Relaxed structures from a DFT study of interstitial H near the interface of Si2N2O on Si(001)

They can include metastable forms and reference structures, such as a clean host or a free molecule. Learned potentials proposed many of the starting structures, and made any amorphous part.

A periodic cell (H9N50O25Si161, charge -1), relaxed in r2SCAN:
245
Lattice="11.5491 0 0 0 11.5491 0 -0.0578 0.2343 28.0609" pbc="T T T"
O 7.357 7.466 0.111
N 11.322 0.234 0.174
N 3.496 3.328 0.357
Si 9.489 3.909 0.723
Si 6.534 11.481 0.678
Si 1.379 0.329 0.897
Si 5.096 3.693 0.921
Si 5.89 7.622 0.873
Si 1.362 7.763 0.916
Si 9.696 0.094 0.992
Si 10.479 7.799 0.993
Si 2.073 4.018 1.145
Si 1.896 9.803 2.039
Si 5.811 1.804 2.103
Si 9.624 5.862 2.078
Si 5.959 9.637 2.097
Si 5.583 5.697 2.184
Si 9.753 9.664 2.248
Si 9.524 2.058 2.25
Si 1.672 2.079 2.413
Si 1.924 5.973 2.365
Si 7.641 5.799 3.435
Si 3.897 9.745 3.374
Si 3.807 1.908 3.485
Si 7.62 1.978 3.586
Si 11.475 5.759 3.59
Si 7.783 9.606 3.564
Si 0.09 9.734 3.613
Si 11.358 2.026 3.738
Si 3.827 5.914 3.69
Si 3.832 3.868 4.872
Si 7.668 3.926 4.889
Si 7.678 7.685 4.9
Si 11.537 7.745 4.907
Si 3.869 7.882 4.911
Si 3.829 11.581 4.882
Si 7.695 11.568 4.903
Si 11.511 0.06 5.009
Si 11.476 3.932 5.043
Si 5.744 3.922 6.248
Si 1.926 0.053 6.291
Si 1.926 3.88 6.27
Si 9.539 3.917 6.327
Si 9.604 7.717 6.273
Si 1.925 7.766 6.264
Si 5.771 7.784 6.295
Si 5.758 11.595 6.253
Si 9.573 11.576 6.324
Si 1.923 1.977 7.646
Si 5.763 1.992 7.605
Si 1.939 5.811 7.609
Si 5.739 5.825 7.634
Si 9.575 9.636 7.642
Si 1.901 9.677 7.643
Si 9.58 1.975 7.652
Si 9.589 5.819 7.68
Si 5.764 9.703 7.655
Si 3.851 2.002 8.988
Si 7.662 1.982 9.007
Si 11.526 1.977 8.981
Si 0.009 5.779 8.979
Si 3.824 5.799 9.01
Si 7.656 5.81 9.022
Si 3.831 9.69 9.01
Si 7.676 9.68 9.022
Si 11.515 9.654 8.982
Si 0 7.706 10.312
Si 3.829 7.734 10.332
Si 11.512 11.601 10.32
Si 3.84 0.098 10.354
Si 0 3.873 10.393
Si 3.821 3.885 10.412
Si 7.672 3.88 10.409
Si 7.651 7.74 10.354
Si 7.685 11.619 10.369
Si 9.618 7.713 11.639
Si 1.884 0.111 11.667
Si 1.911 7.735 11.681
Si 5.728 7.696 11.707
Si 5.761 11.617 11.72
Si 9.617 11.641 11.719
Si 1.899 3.872 11.804
Si 5.74 3.862 11.779
Si 9.621 3.878 11.763
Si 9.624 9.644 12.946
Si 1.902 9.719 12.939
Si 5.698 9.647 12.988
Si 1.928 5.845 13.097
Si 5.759 5.79 13.118
Si 9.588 5.844 13.067
Si 1.857 1.922 13.178
Si 5.789 1.939 13.164
Si 9.672 1.972 13.183
Si 7.672 9.529 14.213
Si 3.763 9.65 14.332
Si 0.002 9.82 14.273
Si 3.826 1.666 14.436
Si 11.512 5.982 14.396
Si 7.745 1.925 14.535
Si 3.858 5.829 14.496
Si 7.688 5.764 14.48
Si -0.007 2.036 14.698
H 3.673 2.93 15.458
Si 7.669 11.359 15.598
Si 7.607 7.737 15.743
Si 3.778 7.788 15.733
Si -0.017 8.001 15.667
Si 7.83 3.88 15.91
Si 0.051 4.19 15.869
Si 3.813 11.368 15.898
Si 11.447 11.491 15.937
Si 3.882 4.429 16.344
Si 9.566 8.219 16.918
Si 5.863 10.682 16.905
Si 1.845 7.897 17.097
Si 5.659 8.167 17.067
Si 9.376 11.118 17.17
Si 5.921 3.727 17.268
Si 9.758 4.425 17.319
Si 1.832 11.125 17.254
Si 1.813 4.734 17.387
O 9.303 1.005 18.015
N 1.905 9.474 17.996
N 1.625 6.375 18.075
N 9.105 9.593 18.064
N 6.092 2.221 18.29
H 10.081 3.36 18.294
O 1.523 3.553 18.52
Si 9.772 6.59 18.486
O 5.338 7.289 18.461
N 1.944 0.691 18.598
Si 6.159 0.515 18.727
N 6.367 4.717 18.68
N 8.258 7.165 19.106
Si 1.743 2.235 19.421
Si 5.524 5.995 19.443
Si 8.864 1.458 19.496
Si 6.663 3.274 19.538
Si 8.295 8.859 19.485
N 4.858 11.229 19.61
Si 3.319 0.364 19.714
Si 1.09 6.596 19.724
N 10.992 7.059 19.701
Si 1.646 9.482 19.697
N 7.505 0.484 19.883
H 7.92 6.686 19.935
O 6.812 9.397 19.944
N 3.383 2.069 19.978
N 8.262 3.013 19.99
N 4.125 5.151 20.014
O 0.065 9.678 20.038
N 2.093 7.943 20.369
O 10.136 1.167 20.461
N 2.51 10.659 20.614
Si 4.13 3.427 20.678
Si 10.83 8.432 20.744
N 1.34 5.335 20.8
Si 5.51 10.027 20.752
N 0.815 2.503 20.943
O 5.721 3.132 20.874
O 6.277 6.497 20.859
N 9.211 8.81 20.962
Si 3.004 5.489 21.248
N 4.723 8.61 21.447
Si 7.496 0.351 21.6
Si 10.858 2.074 21.601
Si 8.448 3.275 21.699
O 10.059 3.503 21.804
Si 1.343 3.918 21.792
Si 3.072 8.148 21.824
N 3.059 3.894 21.884
N 6.028 11.151 21.994
H 7.71 4.453 22.132
Si 5.903 7.474 22.126
O -0.028 8.237 22.207
Si 2.419 10.795 22.289
N 8.713 10.993 22.354
N 8.04 1.785 22.506
N 3.053 6.597 22.528
Si 8.673 9.311 22.501
O 3.61 0.198 22.727
N 7.156 8.5 22.774
O 1.071 11.432 22.859
N 2.593 9.279 23.004
Si 5.131 0.335 23.224
N 10.753 1.433 23.228
Si 9.136 0.729 23.424
N 5.169 2.046 23.395
H 6.047 2.547 23.423
N 0.807 4.272 23.444
N 5.376 6.4 23.478
H 6.77 8.845 23.654
Si 11.093 8.092 23.763
Si 0.81 1.096 23.904
O 7.942 6.072 23.865
N 10.532 6.51 23.939
N 9.722 9.133 23.934
N 2.198 2.133 23.966
Si 3.771 5.984 24
Si 3.872 2.615 24.31
Si 11.316 5.112 24.429
N 3.494 4.324 24.452
Si 6.524 5.974 24.618
Si 1.887 3.687 24.677
Si 2.192 9.375 24.659
Si 9.207 5.952 24.821
N 5.398 11.358 24.818
N 0.875 8.232 24.86
N 8.512 11.573 24.916
N 9.868 4.361 25.014
H 1.78 10.711 24.971
H 5.206 10.412 25.122
O 6.548 4.47 25.224
Si 9.196 10.044 25.297
N 3.203 6.796 25.415
O 0.562 0.726 25.466
O 6.435 7.113 25.785
O 3.454 9.307 25.751
N 0.665 5.543 25.881
Si 1.508 6.993 25.885
N 4.119 2.075 25.975
Si 5.409 0.972 26.076
N 6.852 1.956 26.148
O 8.069 9.198 26.128
O 8.918 6.693 26.24
N 9.784 1.747 26.326
N 1.624 3.246 26.34
O 10.409 10.499 26.291
Si 8.248 0.987 26.379
Si 9.753 3.442 26.445
Si 10.97 0.488 26.553
Si 6.867 3.624 26.599
Si 7.7 7.707 26.615
Si 3.549 7.95 26.66
Si 2.932 2.432 27.149
Si 0.79 4.425 27.265
N 8.361 3.89 27.362
N 1.989 7.676 27.4
O 5.442 11.65 27.46
O 5.768 4.236 27.573
H 10.023 8.177 27.64
N 10.779 3.988 27.694
O 4.72 8.022 27.733
O 2.397 1.009 27.784
N 8.136 0.287 28.007

A periodic cell (H9N50O25Si161, net moment 1 μB), relaxed in r2SCAN:
245
Lattice="11.5491 0 0 0 11.5491 0 -0.0578 0.2343 28.0609" pbc="T T T"
O 7.359 7.473 0.105
N 11.327 0.232 0.167
N 3.502 3.333 0.355
Si 9.493 3.911 0.714
Si 6.539 11.483 0.67
Si 1.383 0.334 0.889
Si 5.102 3.699 0.917
Si 5.894 7.628 0.865
Si 1.366 7.767 0.906
Si 9.701 0.099 0.982
Si 10.48 7.807 0.986
Si 2.076 4.023 1.135
Si 1.901 9.809 2.03
Si 5.818 1.81 2.099
Si 9.625 5.87 2.072
Si 5.964 9.643 2.093
Si 9.527 2.063 2.244
Si 5.588 5.708 2.183
Si 9.759 9.674 2.244
Si 1.674 2.087 2.406
Si 1.924 5.98 2.359
Si 7.648 5.814 3.439
Si 3.9 9.758 3.369
Si 3.81 1.918 3.477
Si 7.627 1.99 3.584
Si 11.476 5.773 3.588
Si 7.789 9.619 3.562
Si 0.097 9.749 3.606
Si 11.362 2.043 3.734
Si 3.828 5.928 3.684
Si 3.831 0.046 4.875
Si 3.835 3.881 4.861
Si 7.675 3.939 4.889
Si 7.687 7.704 4.903
Si -0.009 7.765 4.901
Si 3.867 7.898 4.903
Si 7.702 11.582 4.902
Si 11.516 0.076 5.002
Si 11.48 3.948 5.04
Si 5.76 0.062 6.245
Si 5.746 3.94 6.239
Si 1.929 0.073 6.286
Si 1.931 3.896 6.263
Si 9.546 3.938 6.328
Si 1.926 7.787 6.261
Si 5.77 7.804 6.284
Si 9.614 7.751 6.279
Si 9.583 11.597 6.324
Si 1.925 1.998 7.642
Si 5.764 2.011 7.596
Si 1.942 5.83 7.601
Si 5.737 5.847 7.622
Si 1.901 9.699 7.645
Si 5.765 9.723 7.648
Si 9.587 1.997 7.657
Si 9.598 5.846 7.674
Si 9.589 9.674 7.668
Si -0.015 2.003 8.991
Si 3.851 2.025 8.981
Si 7.659 2.009 8.999
Si 0.016 5.805 8.975
Si 3.827 5.824 9
Si 7.657 5.847 9.001
Si -0.013 9.695 9.014
Si 3.833 9.713 9.006
Si 7.667 9.712 9.026
Si 3.84 0.125 10.348
Si 0.013 7.726 10.316
Si 3.831 7.757 10.324
Si 7.653 7.766 10.345
Si -0.01 0.099 10.361
Si 7.675 0.105 10.37
Si -0.001 3.903 10.391
Si 3.821 3.911 10.398
Si 7.673 3.919 10.379
Si 9.62 7.729 11.627
Si 5.743 0.107 11.733
Si 9.608 0.103 11.713
Si 1.926 0.17 11.72
Si 9.606 3.899 11.747
Si 5.73 7.726 11.696
Si 1.926 7.767 11.691
Si 1.903 3.912 11.805
Si 5.745 3.9 11.758
Si 9.63 9.656 12.938
Si 5.706 9.675 12.977
Si 1.911 9.75 12.954
Si 5.799 2.003 13.141
Si 5.76 5.819 13.106
Si 1.928 5.881 13.112
Si 9.584 5.86 13.051
Si 1.846 2.013 13.238
Si 9.617 1.984 13.151
Si 7.676 9.54 14.2
Si 3.785 9.71 14.332
Si 0.001 9.829 14.275
Si 11.498 5.989 14.388
Si 7.712 1.936 14.525
Si 3.864 5.826 14.499
Si 7.688 5.777 14.463
Si 11.462 2.045 14.655
Si 3.26 2.008 15.165
Si 7.668 11.365 15.589
Si 7.608 7.746 15.73
Si 3.78 7.821 15.724
Si -0.017 7.998 15.659
Si 0.017 4.181 15.841
Si 7.831 3.89 15.899
Si 11.444 11.506 15.925
Si 3.823 11.387 15.962
H 2.035 1.966 16.079
Si 3.836 4.107 16.14
Si 9.566 8.222 16.908
Si 5.88 10.678 16.915
Si 1.846 7.872 17.09
Si 5.662 8.17 17.064
Si 5.919 3.685 17.237
Si 9.378 11.122 17.163
Si 9.754 4.418 17.317
Si 1.813 4.673 17.343
Si 1.829 11.089 17.267
O 9.292 1.009 18.002
N 1.672 6.323 18.042
N 1.876 9.436 17.996
N 9.107 9.593 18.051
N 6.093 2.201 18.266
H 10.083 3.348 18.282
O 5.324 7.263 18.432
O 1.507 3.518 18.495
Si 9.773 6.584 18.466
N 1.928 0.653 18.611
N 6.331 4.7 18.638
Si 6.161 0.501 18.731
N 8.261 7.157 19.088
Si 1.732 2.208 19.413
Si 5.511 5.978 19.43
Si 8.858 1.458 19.487
Si 6.653 3.265 19.514
Si 8.301 8.851 19.478
N 4.86 11.216 19.606
Si 3.316 0.342 19.712
Si 1.109 6.565 19.696
N 11.013 7.048 19.658
Si 1.645 9.456 19.699
N 7.505 0.48 19.878
H 7.917 6.677 19.915
O 6.816 9.387 19.93
N 3.377 2.052 19.958
N 8.253 3.016 19.972
N 4.114 5.137 19.998
O 0.069 9.664 20.048
O 10.131 1.164 20.446
N 2.101 7.914 20.354
N 2.522 10.627 20.61
Si 4.122 3.411 20.661
Si 10.839 8.405 20.732
Si 5.513 10.012 20.749
O 5.715 3.119 20.848
N 1.34 5.314 20.786
O 6.276 6.478 20.838
N 0.813 2.487 20.934
N 9.219 8.787 20.949
Si 3.001 5.472 21.243
N 4.728 8.591 21.435
Si 7.497 0.338 21.595
Si 10.853 2.064 21.591
Si 8.442 3.267 21.688
O 10.054 3.494 21.79
Si 1.342 3.9 21.784
Si 3.076 8.13 21.814
N 3.059 3.876 21.874
N 6.03 11.135 21.989
H 7.701 4.441 22.127
Si 5.909 7.455 22.113
O -0.024 8.199 22.194
Si 2.423 10.777 22.283
N 8.717 10.979 22.341
N 8.041 1.773 22.493
N 3.055 6.579 22.52
Si 8.681 9.296 22.489
O 3.613 11.733 22.717
N 7.163 8.484 22.755
O 1.074 11.419 22.846
N 2.596 9.26 22.996
Si 5.133 0.323 23.218
N 10.755 1.422 23.216
Si 9.14 0.717 23.412
N 5.173 2.034 23.385
H 6.051 2.534 23.417
N 0.806 4.258 23.435
N 5.381 6.389 23.469
H 6.774 8.832 23.633
Si 11.097 8.077 23.754
Si 0.814 1.083 23.892
O 7.945 6.065 23.864
N 10.532 6.499 23.937
N 9.73 9.125 23.922
N 2.201 2.121 23.959
Si 3.775 5.973 23.994
Si 3.876 2.606 24.3
N 3.495 4.313 24.442
Si 11.316 5.1 24.421
Si 6.526 5.966 24.613
Si 1.89 3.675 24.667
Si 2.196 9.363 24.65
Si 9.209 5.942 24.822
N 5.399 11.35 24.815
N 0.877 8.222 24.852
N 8.517 11.566 24.906
N 9.87 4.351 25.011
H 1.787 10.701 24.956
H 5.209 10.404 25.12
O 6.55 4.462 25.22
Si 9.202 10.035 25.286
N 3.208 6.785 25.41
O 0.566 0.715 25.455
O 3.457 9.298 25.744
O 6.434 7.105 25.782
N 0.667 5.535 25.873
Si 1.511 6.984 25.876
N 4.126 2.074 25.969
Si 5.412 0.968 26.069
N 6.857 1.95 26.143
O 8.074 9.19 26.114
O 8.918 6.683 26.241
N 9.789 1.738 26.321
N 1.63 3.24 26.334
O 10.411 10.491 26.286
Si 8.253 0.98 26.368
Si 9.758 3.433 26.441
Si 10.975 0.479 26.544
Si 6.871 3.619 26.594
Si 7.701 7.701 26.607
Si 3.552 7.943 26.652
Si 2.94 2.433 27.142
Si 0.794 4.421 27.255
N 8.366 3.882 27.36
N 1.99 7.67 27.393
O 5.443 11.65 27.458
O 5.779 4.238 27.573
H 10.024 8.184 27.634
N 10.784 3.982 27.691
O 4.717 8.021 27.733
O 2.407 1.012 27.785
N 8.139 0.286 28.003

A periodic cell (H9N50O25Si161, charge -1), relaxed in r2SCAN:
245
Lattice="11.5491 0 0 0 11.5491 0 -0.0578 0.2343 28.0609" pbc="T T T"
O 7.355 7.476 0.102
N 11.324 0.228 0.163
N 3.497 3.329 0.355
Si 9.491 3.908 0.717
Si 6.537 11.483 0.678
Si 1.378 0.329 0.889
Si 5.097 3.694 0.92
Si 5.891 7.625 0.866
Si 1.362 7.761 0.908
Si 9.699 0.094 0.98
Si 10.476 7.803 0.989
Si 2.07 4.019 1.135
Si 1.898 9.804 2.034
Si 5.816 1.808 2.105
Si 9.622 5.866 2.077
Si 5.962 9.64 2.097
Si 9.526 2.057 2.245
Si 5.585 5.704 2.184
Si 9.757 9.671 2.248
Si 1.67 2.081 2.407
Si 1.92 5.974 2.363
Si 7.645 5.809 3.443
Si 3.897 9.754 3.374
Si 3.806 1.913 3.479
Si 7.627 1.986 3.588
Si 11.473 5.77 3.596
Si 7.787 9.614 3.566
Si 0.093 9.744 3.613
Si 11.36 2.037 3.738
Si 3.825 5.923 3.686
Si 3.829 0.042 4.881
Si 3.834 3.876 4.863
Si 7.675 3.933 4.893
Si 7.685 7.7 4.907
Si 11.535 7.761 4.913
Si 3.866 7.892 4.908
Si 7.7 11.578 4.908
Si 11.513 0.071 5.009
Si 11.477 3.941 5.045
Si 5.745 3.931 6.241
Si 1.927 0.068 6.293
Si 5.759 0.058 6.252
Si 1.929 3.889 6.266
Si 9.544 3.931 6.335
Si 9.606 7.745 6.294
Si 1.926 7.782 6.268
Si 5.77 7.798 6.289
Si 9.58 11.592 6.333
Si 5.764 2.008 7.606
Si 1.942 5.822 7.605
Si 5.738 5.837 7.622
Si 1.925 1.994 7.65
Si 9.584 1.992 7.665
Si 9.591 5.836 7.686
Si 1.9 9.694 7.653
Si 5.765 9.717 7.654
Si 9.58 9.671 7.682
Si -0.016 1.995 8.996
Si 3.851 2.02 8.993
Si 7.66 2.003 9.013
Si 0.016 5.799 8.979
Si 3.83 5.815 9.001
Si 7.649 5.831 9.015
Si -0.017 9.686 9.019
Si 3.835 9.708 9.012
Si 7.658 9.714 9.046
Si 0.009 7.717 10.322
Si 3.825 7.747 10.322
Si 7.65 7.757 10.348
Si -0.013 0.088 10.364
Si 3.84 0.118 10.359
Si 7.666 0.11 10.4
Si 0.001 3.898 10.394
Si 3.824 3.909 10.41
Si 7.667 3.906 10.407
Si 9.613 7.731 11.631
Si 1.923 0.146 11.719
Si 5.724 7.717 11.691
Si 1.925 7.77 11.692
Si 9.615 11.635 11.723
Si 5.733 0.118 11.765
Si 1.904 3.906 11.809
Si 5.741 3.877 11.788
Si 9.617 3.897 11.759
Si 9.679 9.643 12.96
Si 1.858 9.738 12.973
Si 5.698 9.662 12.973
Si 5.757 5.814 13.11
Si 1.918 5.884 13.113
Si 9.59 5.866 13.061
Si 1.898 1.994 13.234
Si 9.666 1.975 13.15
Si 5.731 2.002 13.251
Si 7.685 9.523 14.169
Si 3.765 9.692 14.313
Si -0.006 10.031 14.345
Si 11.499 6.065 14.409
Si 7.75 1.927 14.518
Si 3.858 5.805 14.497
Si 7.687 5.773 14.47
Si -0.022 2.089 14.641
Si 3.792 1.977 14.696
Si -0.01 8.115 15.633
Si 7.676 11.34 15.559
Si 3.781 7.807 15.711
Si 7.612 7.752 15.728
Si 0.013 4.226 15.822
Si 7.83 3.878 15.904
Si 3.822 11.426 15.894
Si 3.814 4.003 16.069
Si 11.453 0.312 16.267
Si 9.573 8.245 16.904
Si 5.871 10.698 16.882
Si 1.85 7.877 17.067
Si 5.657 8.183 17.052
Si 5.897 3.666 17.224
Si 9.343 11.137 17.175
Si 9.754 4.422 17.309
Si 1.807 4.649 17.312
Si 1.878 11.098 17.261
H 11.472 1.411 17.38
O 9.07 1.029 17.977
N 1.692 6.311 18.019
N 1.946 9.435 17.99
N 9.084 9.597 18.063
N 6.062 2.2 18.283
H 10.075 3.353 18.28
Si 9.776 6.59 18.445
O 5.321 7.279 18.432
O 1.56 3.522 18.498
N 2.022 0.641 18.614
N 6.294 4.7 18.622
Si 6.159 0.495 18.727
N 8.268 7.149 19.091
Si 1.748 2.189 19.391
Si 5.495 5.986 19.419
Si 8.803 1.475 19.489
Si 6.622 3.277 19.516
Si 8.303 8.844 19.476
N 11.027 7.056 19.634
N 4.876 11.197 19.611
Si 3.347 0.341 19.735
Si 1.118 6.558 19.668
Si 1.68 9.452 19.684
N 7.466 0.494 19.914
H 7.931 6.658 19.914
N 3.383 2.048 20.003
N 8.22 3.035 19.984
N 4.1 5.151 20.006
O 6.824 9.376 19.953
O 0.101 9.662 20.035
N 2.113 7.904 20.347
O 10.107 1.174 20.408
N 2.545 10.617 20.624
Si 4.11 3.423 20.674
Si 10.858 8.407 20.714
N 1.325 5.317 20.78
O 6.272 6.471 20.831
Si 5.516 10.003 20.755
N 0.805 2.481 20.916
O 5.706 3.152 20.869
N 9.239 8.79 20.943
Si 2.982 5.48 21.245
N 4.729 8.582 21.444
Si 7.474 0.337 21.612
Si 10.841 2.06 21.559
Si 8.426 3.269 21.694
O 10.042 3.488 21.78
Si 1.328 3.897 21.765
Si 3.075 8.125 21.814
N 3.043 3.887 21.882
N 6.017 11.116 22.015
Si 5.911 7.446 22.105
H 7.701 4.442 22.16
O -0.018 8.194 22.187
Si 2.42 10.767 22.29
N 8.705 10.977 22.342
N 8.03 1.773 22.504
N 3.042 6.579 22.529
Si 8.686 9.292 22.477
N 7.172 8.469 22.749
O 1.066 11.407 22.845
O 3.599 11.717 22.765
N 2.591 9.249 23.001
Si 5.125 0.308 23.237
N 10.749 1.417 23.192
Si 9.136 0.717 23.405
N 5.166 2.022 23.392
H 6.043 2.523 23.407
N 0.795 4.252 23.429
N 5.377 6.381 23.468
H 6.781 8.824 23.623
Si 11.098 8.073 23.743
Si 0.803 1.081 23.876
O 7.941 6.063 23.87
N 10.527 6.497 23.934
N 9.735 9.125 23.915
N 2.193 2.117 23.957
Si 3.769 5.968 23.991
Si 3.867 2.6 24.298
N 3.489 4.308 24.444
Si 11.31 5.096 24.415
Si 6.52 5.963 24.613
Si 1.881 3.67 24.659
Si 2.19 9.357 24.652
Si 9.206 5.943 24.823
N 5.406 11.344 24.835
N 0.872 8.215 24.853
N 8.521 11.566 24.905
N 9.864 4.351 25.013
H 1.775 10.693 24.961
H 5.209 10.4 25.143
O 6.544 4.461 25.225
Si 9.204 10.033 25.278
O 0.55 0.716 25.441
N 3.205 6.779 25.413
O 3.45 9.294 25.749
O 6.43 7.104 25.783
N 0.661 5.53 25.869
Si 1.506 6.978 25.874
N 4.119 2.071 25.97
Si 5.407 0.968 26.078
N 6.853 1.949 26.149
O 8.073 9.188 26.106
O 8.917 6.684 26.243
N 9.783 1.739 26.326
N 1.623 3.236 26.331
O 10.408 10.487 26.286
Si 8.249 0.976 26.367
Si 9.753 3.433 26.443
Si 10.97 0.477 26.539
Si 6.868 3.617 26.598
Si 7.698 7.703 26.604
Si 3.546 7.936 26.654
Si 2.933 2.431 27.141
Si 0.79 4.418 27.252
N 8.362 3.883 27.364
N 1.985 7.662 27.394
O 5.434 11.657 27.471
O 5.774 4.233 27.577
H 10.021 8.182 27.637
N 10.781 3.982 27.692
O 4.712 8.017 27.735
O 2.4 1.009 27.783
N 8.136 0.281 28.003

A periodic cell (H9N50O25Si161, charge -1), relaxed in r2SCAN:
245
Lattice="11.5491 0 0 0 11.5491 0 -0.0578 0.2343 28.0609" pbc="T T T"
O 7.365 7.485 0.105
N 11.331 0.23 0.162
N 3.509 3.337 0.364
Si 9.494 3.905 0.729
Si 6.541 11.482 0.664
Si 1.387 0.335 0.887
Si 5.111 3.703 0.921
Si 5.899 7.637 0.866
Si 1.375 7.78 0.913
Si 9.706 0.095 0.981
Si 10.489 7.805 0.988
Si 2.085 4.023 1.156
Si 1.905 9.815 2.04
Si 5.821 1.806 2.095
Si 9.632 5.868 2.076
Si 5.969 9.647 2.097
Si 5.595 5.712 2.18
Si 9.764 9.671 2.246
Si 9.53 2.054 2.251
Si 1.68 2.079 2.41
Si 1.934 5.988 2.364
Si 7.653 5.81 3.441
Si 3.906 9.754 3.374
Si 3.816 1.908 3.476
Si 7.628 1.978 3.587
Si 11.484 5.772 3.591
Si 7.794 9.612 3.565
Si 0.1 9.744 3.612
Si 11.368 2.031 3.736
Si 3.837 5.926 3.686
Si 3.84 3.873 4.856
Si 7.679 3.929 4.888
Si 7.692 7.697 4.909
Si -0.004 7.76 4.911
Si 3.878 7.892 4.91
Si 3.838 11.587 4.88
Si 7.706 11.572 4.909
Si 11.521 0.066 5.009
Si 11.489 3.938 5.035
Si 5.747 3.925 6.235
Si 1.936 0.06 6.291
Si 1.938 3.883 6.261
Si 9.557 3.922 6.32
Si 9.617 7.74 6.29
Si 1.936 7.775 6.267
Si 5.778 7.793 6.294
Si 5.764 11.597 6.252
Si 9.589 11.583 6.329
Si 1.933 1.986 7.644
Si 5.767 2 7.595
Si 1.952 5.814 7.603
Si 5.741 5.826 7.62
Si 9.597 1.985 7.652
Si 9.607 5.824 7.67
Si 1.91 9.686 7.652
Si 5.772 9.71 7.658
Si 9.587 9.663 7.678
Si -0.006 1.986 8.99
Si 3.857 2.006 8.987
Si 7.669 1.992 8.987
Si 0.026 5.787 8.975
Si 3.834 5.801 9.007
Si 7.665 5.807 8.99
Si -0.008 9.676 9.017
Si 3.841 9.698 9.018
Si 7.669 9.703 9.046
Si 0.021 7.705 10.319
Si 3.835 7.736 10.329
Si 7.655 7.725 10.322
Si 3.847 0.109 10.362
Si 7.674 0.111 10.385
Si 0.012 3.884 10.391
Si 3.831 3.886 10.41
Si 7.681 3.883 10.383
Si -0.002 11.628 10.359
Si 9.612 7.693 11.604
Si 1.927 0.137 11.724
Si 5.752 0.111 11.749
Si 9.621 3.864 11.742
Si 5.748 7.693 11.679
Si 1.931 7.75 11.699
Si 9.619 11.636 11.706
Si 1.909 3.88 11.814
Si 5.763 3.859 11.763
Si 5.722 9.648 12.937
Si 9.619 9.622 12.895
Si 9.583 5.83 13.034
Si 1.919 9.727 12.977
Si 5.761 5.785 13.091
Si 1.933 5.852 13.116
Si 5.745 1.996 13.229
Si 9.682 1.958 13.165
Si 1.907 1.975 13.262
Si 7.681 9.534 14.173
Si 3.813 9.689 14.326
Si -0.023 9.793 14.252
Si 7.687 5.768 14.45
Si 11.489 5.96 14.382
Si 7.755 1.928 14.513
Si 3.877 5.773 14.499
Si -0.019 2 14.697
Si 3.825 1.985 14.695
Si -0.001 7.972 15.641
Si 7.7 11.356 15.577
Si 7.607 7.746 15.71
Si 3.784 7.787 15.681
Si 0.008 4.153 15.845
Si 7.824 3.883 15.887
Si 11.471 11.446 15.924
Si 3.906 11.452 15.879
Si 3.796 3.985 16.091
Si 1.938 10.369 16.546
Si 9.573 8.203 16.886
Si 5.903 10.678 16.894
Si 1.872 7.754 17.043
Si 5.65 8.17 17.035
Si 5.894 3.675 17.209
Si 9.399 11.113 17.157
Si 9.738 4.412 17.309
Si 1.782 4.62 17.342
O 9.322 0.988 18.024
N 1.977 9.292 17.979
N 9.114 9.582 18.036
N 1.687 6.254 18.05
N 6.093 2.204 18.252
H 10.057 3.343 18.28
O 5.327 7.28 18.424
Si 9.77 6.579 18.457
O 1.433 3.59 18.579
N 6.304 4.703 18.613
H 0.926 0.184 18.744
Si 6.146 0.509 18.715
N 1.729 0.793 18.81
N 8.263 7.16 19.095
Si 5.507 5.992 19.411
Si 8.859 1.473 19.489
Si 1.68 2.326 19.544
Si 6.643 3.275 19.491
Si 8.296 8.861 19.456
N 4.813 11.264 19.587
Si 3.234 0.381 19.686
Si 1.115 6.536 19.692
N 11.02 7.032 19.651
Si 1.7 9.398 19.653
N 7.498 0.497 19.874
N 3.364 2.105 19.932
H 7.924 6.684 19.925
O 6.807 9.408 19.915
N 8.24 3.032 19.971
N 4.11 5.163 20
O 0.113 9.637 19.979
N 2.119 7.878 20.359
O 10.139 1.227 20.464
N 2.532 10.594 20.579
Si 4.125 3.442 20.652
Si 10.854 8.411 20.698
Si 5.485 10.036 20.713
O 5.715 3.137 20.837
N 1.34 5.34 20.842
O 6.273 6.486 20.827
N 9.238 8.822 20.921
N 0.795 2.564 21.052
Si 3.012 5.502 21.253
N 4.729 8.604 21.428
Si 7.483 0.346 21.585
Si 10.82 2.128 21.639
Si 8.394 3.283 21.69
O 9.998 3.539 21.839
Si 3.082 8.137 21.813
N 3.082 3.904 21.892
Si 1.359 3.959 21.863
N 6.014 11.142 21.969
H 7.629 4.442 22.126
Si 5.914 7.468 22.098
O -0.029 8.218 22.177
Si 2.408 10.786 22.247
N 8.708 10.995 22.336
N 8.019 1.781 22.495
N 3.067 6.599 22.541
Si 8.691 9.309 22.465
O 3.595 0.2 22.685
N 7.181 8.483 22.738
O 1.067 11.449 22.818
N 2.587 9.279 22.979
Si 5.115 0.331 23.194
N 10.736 1.444 23.241
Si 9.121 0.729 23.413
N 5.167 2.041 23.376
H 6.052 2.53 23.402
N 0.829 4.307 23.5
N 5.391 6.399 23.468
H 6.806 8.815 23.628
Si 11.105 8.093 23.74
Si 0.81 1.097 23.885
O 7.956 6.07 23.863
N 9.737 9.142 23.906
N 2.202 2.138 23.968
Si 3.785 5.986 24.005
N 10.542 6.517 23.955
Si 3.883 2.617 24.299
N 3.512 4.323 24.462
Si 11.331 5.137 24.48
Si 6.535 5.973 24.61
Si 2.203 9.38 24.634
Si 1.909 3.681 24.697
Si 9.214 5.953 24.827
N 0.888 8.237 24.844
N 5.385 11.362 24.794
H 1.796 10.719 24.939
N 8.509 11.57 24.906
N 9.884 4.369 25.036
H 5.212 10.412 25.097
O 6.564 4.47 25.222
Si 9.204 10.042 25.273
N 3.211 6.794 25.425
O 0.571 0.723 25.451
O 3.471 9.311 25.721
O 6.439 7.111 25.78
N 0.648 5.582 25.94
Si 1.514 7.014 25.894
N 4.128 2.08 25.97
Si 5.413 0.97 26.059
N 6.859 1.954 26.141
O 8.079 9.194 26.104
O 8.917 6.689 26.247
N 9.791 1.742 26.32
O 10.414 10.497 26.273
Si 8.255 0.983 26.369
N 1.634 3.264 26.354
Si 10.978 0.483 26.538
Si 9.764 3.436 26.454
Si 6.877 3.622 26.596
Si 7.703 7.71 26.607
Si 3.562 7.967 26.649
Si 2.947 2.443 27.15
Si 0.794 4.437 27.287
N 8.368 3.879 27.37
N 2.003 7.717 27.397
O 5.454 11.642 27.442
O 5.779 4.239 27.57
H 10.034 8.186 27.635
N 10.789 3.969 27.711
O 4.732 8.047 27.726
O 2.409 1.018 27.78
N 8.143 0.285 28
